First-principles data

UAuSn (space group P63/mmc), (11-20) facet, 10.0 Å film by PBEsol => DOS near EF (about ±0.2 eV) 1.449 states/eV per atom, spin polarisation of the electronic states near the Fermi level 56.80 %, largest single-site spin moment (m_max) 2.473 Bohr magnetons